We ran r²SCAN on YLuAl₆ (P-6m2) and found that its volumetric mass density is 4.654 g/cm^3, its average nearest-neighbor distance is 2.818 angstrom, its unit cell dimension a is 6.206 angstrom, its cell parameter along the c axis is 4.554 angstrom and its avg. NN distance at the Lu site (12 neighbors) is 3.065 angstrom.